When monoclinic BaSiSb<sub>2</sub>O<sub>8</sub> in C2/m (on the lattice of BaSiP2O8) is calculated with BEEF-vdW (remark: doubtful), the harmonic average of the effective mass of holes over crystal directions is 1.454 m0.

When monoclinic C<sub>6</sub>H<sub>4</sub>N<sub>2</sub>Se in P2<sub>1</sub>/c (at 3 GPa) is calculated with DFT-LDA (remark: doubtful), the harmonic average of the effective mass of holes over crystal directions is 5.071 m0.

When OsO4 in I-42m (at 4 GPa) is calculated with MVS, the harmonic average of the effective mass of holes over crystal directions is 3.733 m0.

We ran vdW-DF-cx on tetragonal Cd<sub>3</sub>MgTe<sub>4</sub> in P-4m2 (on the lattice of MgZn3Te4) and found that its harmonic average of the effective mass of holes over crystal directions is 0.260 m0.

When tetragonal NbRb<sub>3</sub>O<sub>4</sub> in I-42m (+4.5% biaxial strain in the (100) plane, other dimensions held) is calculated with SCAN (remark: doubtful), the harmonic average of the effective mass of holes over crystal directions is 5.110 m0.

When monoclinic AlGa<sub>5</sub>P<sub>2</sub>Sb<sub>4</sub> in C2 (-2.4% biaxial strain in the (001) plane, other dimensions held) is calculated with GGA-PBEsol, the harmonic average of the effective mass of holes over crystal directions is 0.133 m0, the E(ε) − E(0) is 13.96 meV per atom and the mean in-plane stress (negative in compression) is -3.725 GPa.

We ran r2SCAN+D4 on C5H8NO3PS in P21/c (remark: doubtful) and found that its harmonic average of the effective mass of holes over crystal directions is 4.930 m0.

We ran GGA-PBEsol on Ga2Al4AsP5 in P3m1 and found that its harmonic average of the effective mass of holes over crystal directions is 0.328 m0, its modulus of rigidity (Hill average) is 46.73 GPa, its E<sub>Hill</sub> is 118.2 GPa, its elastic constant C<sub>11</sub> is 154.6 GPa and its elastic constant C<sub>12</sub> is 52.46 GPa.

We ran r2SCAN meta-GGA on SrTa2O6 in P4/mmm (+1% biaxial strain in the (001) plane) (remark: doubtful) and found that its harmonic average of the effective mass of holes over crystal directions is 1.471 m0.

When cyclohexaselenium (Se) (at 1.5 GPa) is calculated with PBEsol+D3+SOC (remark: doubtful), the harmonic average of the effective mass of holes over crystal directions is 1.556 m0. When Se (trigonal, P3121) at ambient pressure is measured, the hole mass is 1.4 m_e (density-of-states).

We ran r2SCAN meta-GGA on monoclinic Sr<sub>5</sub>B<sub>3</sub>O<sub>9</sub>F in Cm (on the lattice of Ca5B3O9F) and found that its harmonic average of the effective mass of holes over crystal directions is 3.143 m0.

When Pb3Ge2SSe4 in R3m (on the lattice of Pb3Sn2SSe4) is calculated with GGA-PBEsol, the harmonic average of the effective mass of holes over crystal directions is 0.205 m0.

When monoclinic BaSbTe<sub>2</sub>F in P2<sub>1</sub>/c is calculated with r2SCAN+D3(BJ), the harmonic average of the effective mass of holes over crystal directions is 0.524 m0.

We ran r2SCAN meta-GGA on rhombohedral Sn<sub>5</sub>HfN<sub>8</sub> in R-3m (remark: doubtful) and found that its harmonic average of the effective mass of holes over crystal directions is 1.170 m0.

When rhombohedral As<sub>2</sub>S<sub>2</sub>Se in R-3m is calculated with rev-vdW-DF2 (remark: doubtful), the harmonic average of the effective mass of holes over crystal directions is 0.363 m0.

When triclinic Ni<sub>2</sub>BrCl<sub>3</sub> in P-1 (P-1 order with 50% unlike pairs) is calculated with r2SCAN+rVV10 (remark: doubtful: the gap is so narrow that the bands may be inverted), the harmonic average of the effective mass of holes over crystal directions is 3.310 m0.

We ran rVV10 on monoclinic Al<sub>2</sub>TeSe<sub>4</sub> in C2/m (on the lattice of Ga2TeSe4) and found that its harmonic average of the effective mass of holes over crystal directions is 0.668 m0.

We ran GGA-PBEsol on BaAl2TiO6 in I-42m and found that its harmonic average of the effective mass of holes over crystal directions is 1.129 m0.

We ran mBJ on monoclinic In<sub>3</sub>YLa<sub>2</sub>S<sub>6</sub> in C2/m and found that its harmonic average of the effective mass of holes over crystal directions is 0.446 m0.

We ran r2SCAN+rVV10 on tetragonal Al<sub>2</sub>ScIn<sub>2</sub>N<sub>5</sub> in I-4m2 (on the lattice of In2GaAl2N5) and found that its harmonic average of the effective mass of holes over crystal directions is 0.866 m0.

We ran r2SCAN meta-GGA on Mg7ZnO8 in R-3m and found that its harmonic average of the effective mass of holes over crystal directions is 1.585 m0.

When Lu2CCl2 in R-3m is calculated with r2SCAN+D4, the harmonic average of the effective mass of holes over crystal directions is 1.012 m0.

We ran r2SCAN+D3(BJ) on C8H6N2O2Se4 in P-1 (on the lattice of C8H6N2O2S4) and found that its harmonic average of the effective mass of holes over crystal directions is 0.409 m0.

We ran HSE06 hybrid DFT on RbKAuP in P21/m (remark: doubtful) and found that its harmonic average of the effective mass of holes over crystal directions is 1.573 m0.